Simulation summary

Compound	Symmetry	System	Method	Remark	Transition level above the valence band top at a hydrostatic volume change of -1.5% (0/-2) [eV]	Transition level above the valence band top at -2% biaxial strain in the (001) plane (0/-2) [eV]	Transition level above the valence band top at -1% strain under uniaxial stress along [100] in the most favourable orientation (0/-2) [eV]
4H-silicon carbide	P63mc	Si_{i} defect, in its lowest form at each charge	HSE06	a charge isn't stable at this strain; not checked against measurements	3.223	3.411	3.122